Calculated properties

At the r2SCAN level, an O atom (bonded to 1 Ga and 2 Zn; 3.43 Å from the defect) at interstitial H (charge +1; as a hydroxyl; nearest metals Zn at 2.4 Å, Zn at 2.5 Å, Ga at 2.6 Å, Zn at 2.7 Å and Ga at 3.4 Å) in non-crystalline Ga-Zn oxide of metal composition Ga:Zn = 1:2 (remark: not checked against measurements; a learned potential made the glass; includes a lasting rearrangement of the glass; without the cell's charged background, about 0.2 eV higher per unit of positive charge; with the core hole its sign may differ) shows an initial-state chemical shift of the O 1s binding energy from its mean in the defect-free film of 0.17 eV and an initial-state O 1s core-level binding energy shift relative to the same atom in the defect-free structure of -0.09 eV.

At the ωB97M-V//ωB97X-D3(BJ) level, gaseous GaMe3(py) (name: trimethyl(pyridine)gallium) shows a cation relaxation energy (E_relaxed − E_neutral geometry) of -1.06 eV and a change in anion energy upon geometry optimization from the neutral structure of -0.30 eV.

At the PBEsol level, the band of the rock of CH3 bonded to N (the 2nd highest in wavenumber of 4 such; one mode per cell) at the reacting site after the step SiMe3(NMe2) → SiMe3* + NMe2* on clean p(2×2)-reconstructed Ge(100) surface with asymmetric dimers (cell area 1.3 nm²) (remark: the product may have lower forms) shows a harmonic frequency of 1092 cm^-1.

According to DD-r²SCAN, Se on Si's site next to interstitial F in diamond cubic Si (Fd-3m) (net spin 0 μB at charge +1 and 1 μB at charge 0) (remark: it has rearranged away from the named sites) has a charge-state transition level (+/0) referenced to the VBM of 1.02 eV and a charge-state transition level (+/0) under the CBM of 0.13 eV.

According to r²SCAN+rVV10, the etch step (*As)2(*Br)2InBr → the surface without it + InBr3(g) (InBr3 leaving; once the site has reacted with 3 Br2) on adsorbate-free In0.5Ga0.5As(110) (1.46 nm² surface cell) (remark: not checked against measurements; the alloy is an ordered stand-in) has a reaction energy with the separated products as the final state of 1.53 eV.

According to optB88-vdW//rev-vdW-DF2, CH3C adsorbed on Rh(100) (surface cell area 1.16 nm²) (remark: the surface itself rearranges; a forced packing, past saturation) has an integral formation energy per adsorbate at 13.8 nm⁻², CH4(g)/H2(g) references of 2.93 eV.

According to PBEsol ΔSCF on r²SCAN+rVV10 geometries, a surface Hf atom (bonded to 6 O, and to N of the adsorbate; 1.5 Å below the adsorbate-free surface's top heavy atom) beside the adsorbed product of the step O-H* + O-Zr(C5H5)(NMe2)2* → (O)2Zr(C5H5)(NMe2)* + HNMe2 (earlier: ZrCp(NMe2)3 binds at O-H and loses NMe2 as HNMe2) on hydroxylated monoclinic HfO2(-111) surface (2.3 terminal OH/nm², 2.3 bridging OH/nm²) (at a coverage of 0.76/nm²) (remark: its lab check passed, but had no case like this; its calibration, in a metal, may not carry over; the product may have lower forms; less sure for a transition metal in a compound) has a Hf 4f7/2 binding energy (referenced to the vacuum level of the adsorbate-free surface, calibrated to one measured line) of 20.87 eV.

At the LAK on r²SCAN geometries level, a Zn atom (bonded to 4 O; 3.47 Å from the defect) at interstitial H (charge +1; as a hydroxyl; nearest metals Ga at 2.5 Å, In at 2.6 Å, In at 2.7 Å, Ga at 2.9 Å and Zn at 3.0 Å) in amorphous multicomponent oxide with In, Ga and Zn cations in a mole ratio of 1:1:2 (remark: such values missed their lab check; a learned potential made the glass) shows a zinc-67 quadrupolar coupling C_Q of -19.0 MHz.

At the PBEsol ΔSCF on HSE06 geometries level, a Zr atom (bonded to 7 O at 2.08 to 2.23 Å; 2.2 Å from the defect's centre; 4.0 Å into the amorphous ZrO2 from the interface) at an O vacancy (charge +2; 4.1 Å into the amorphous ZrO2 from the interface) in a stack of a-ZrO2 on a-Al2O3 (remark: atoms' shifts narrowly missed their lab check; one small model of the interface; includes a wider rearrangement of the stack) shows a Zr 3d BE shift (reference: mean peak position inside the amorphous ZrO2, defect absent) of 0.44 eV, a ΔE_init(Zr 3d) relative to the mean binding energy inside defect-free a-ZrO2 of 0.49 eV and a screening contribution to the Zr 3d binding-energy shift with respect to the average inside the a-ZrO2 without the defect of -0.05 eV.

According to B3LYP-D4/C-PCM, the first transition state in the aqueous oxidation of the Si-Si bond of SiF3-SiH2F (a cluster model of silicon) by H2O2 (3 further explicit waters, etchant at 1 mol/L, multistep oxidation; at this point: Si-O forms) has a length of the Si–Si bond to the leaving group of 2.335 angstrom and a magnitude of the imaginary wavenumber of 67 cm^-1.

At the ωB97M-V//r²SCAN+rVV10 level, SiMe3(NMe2) adsorbed on hydroxylated α-Al2O3(0001), with 5.1 terminal OH and 5.1 bridging OH per nm² (coverage 0.73 per nm², intact) (remark: not checked against measurements; a bond of the surface opens) shows an adsorption energy, defined as E(adsorbate/surface) − E(surface) − E(free adsorbate) of -0.91 eV.

According to HSE06-D3(BJ)//r²SCAN+rVV10, the reaction NH3(g) + Cl* → NH2* + HCl(g) (exchange with a surface group; the molecule's H atom bonds to the surface group's Cl atom, and the rest of the molecule stays on the surface) at a surface Ga atom on otherwise clean GaN(10-10) (a neighbouring N bears H, 1.32 nm² cell) (remark: not checked against measurements) has an E_ads of the unreacted molecule (negative = bound) of -1.89 eV, an energy change on going from the separated reactants to the separated products of 1.55 eV, an E(adsorbed products) − E(separated reactants), before desorption of 0.90 eV and a desorption energy of the gaseous product of 0.65 eV.

According to r²SCAN+rVV10//rev-vdW-DF2, the reaction N2H4* → NH2NH* + H* on Mo(321) precovered with 1.8 acac per nm² (1.67 nm² cell, acac: acetylacetonate) (remark: the same calculation in rev-vdW-DF2 missed its lab check on clean surfaces' barriers; the layer has a lower arrangement that the search missed) has an intrinsic activation energy of the surface step, from the adsorbed reactant of 0.53 eV and an E_a,rev (from separately adsorbed products) of 1.96 eV.

According to r2SCAN, In on As's site near the interface of HfO2 on In-terminated InAs(001) (8.2 Å into the InAs from interface 1, the upper cation-terminated (001) face of InAs against HfO2, at a site bonded to 4 In, Fermi level at the VBM of InAs, against tetragonal In and grey As) (remark: one site in one model; not checked against measurements) has a formation energy for a defect charge of +1 of 2.33 eV, a formation energy for a defect charge of 0 of 2.39 eV, a formation energy for a defect charge of -1 of 2.76 eV and a formation energy for a defect charge of -2 of 3.46 eV.

According to LC-ωPBE + transition-state theory with a kT/h prefactor, a Si dangling bond (backed by three Si, a centre of the Pb family) near the interface of SiO2 on Si(110) (0.9 Å into the Si from interface 1, total charge 0, reaction: Si• + NH3 → Si-NH2 + H) (remark: one path at one site in one model; the bonds that change differ from those named; the released atom ends up bonded, not free; the products have a lower arrangement; not checked against measurements) has a log10(k_rev/s⁻¹) with zero-point energy correction at 125 °C of 7.7 and a log10(k_rev/s⁻¹) with zero-point energy correction at 400 °C of 10.0.

According to harmonic transition-state theory on rev-vdW-DF2, the SiHCl3* → SiHCl2* + Cl* step on Mo3Si(110) with Si termination and 8.9 Cl per nm² preadsorbed (surface cell area 1.35 nm²) (remark: this method missed its lab check on clean surfaces' barriers; the layer rearranges into a higher form than its reference, and a lower one may exist; the saddle has no imaginary mode on a rigid slab; the surface itself rearranges; DFT didn't follow the whole path; the saddle is mainly another motion than the bond's breaking) has a log10 of the backward rate constant in site⁻¹ s⁻¹ at 300 °C and unit coverages of 2.3.